Within PET-OMat-S (machine-learned potential), the (010) face of Hf4ZrC2N3 (Imm2, #44) (d_slab = 6.9 Å) is found to have a specific surface energy of 1.37 J m-2.

The (010) face of Ga3AsBi2 (Imm2, #44) (d_slab = 6.5 Å) was studied in PBE+D4 (remark: doubtful: it includes the strain energy of another functional's geometry), where its specific surface energy equals 0.59 J m-2.